Computed values

## Pt₃Ag₂ intermetallic (C2/m), (001) facet, thickness t = 13.5 Å
PET-MAD-S 1.6 (machine-learned potential) results
surface energy: 1.3 J m⁻²

## WMo₂ intermetallic (P3̄m1), Zr atom occupying a W lattice site, site fraction 1/9
AM05 results
remark: doubtful: it includes the strain energy of another functional's geometry
energy of substitution: -0.1 eV

## SnGe₇Si₄ (P3m1), Bi atom occupying a Si lattice site (next to 1 Si and 3 Sn), site fraction 1/12
r²SCAN results
unit cell dimension a: 4.020 angstrom
c lattice constant: 19.95 angstrom
average nearest-neighbor distance at the 4-coordinate dopant site: 2.778 angstrom
relative variation of the volume per atom: 2.315 %

## B1 MgO(001), thickness t = 4.2 Å
GLLB-SC results
calculated band gap: 7.7 eV
experiment: bulk MgO (Fm-3m): band gap 7.7 eV (direct, optical)

## Janus PtSSe (P3m1), nanosheet, 4L
GGA-PBEsol results
remark: doubtful
E_vac − E_F: 5.6 eV

## indium gallium selenide InGaSe₂ (P6₃mc), nanosheet, layer number N = 1
PET-MAD-S 1.6+D3(BJ) (machine-learned potential) results
cleaving energy: 0.3 J m⁻²

## Rb₂ClI(110) (P4/mmm), thickness t = 8.8 Å
GGA-PBEsol results
surface energy: 0.1 J m⁻²

## Ga4AlP5 (R3m), (11-20) surface, 3.8 Å film
revPBE results
remark: doubtful: it includes the strain energy of another functional's geometry
surface energy: 0.6 J m⁻²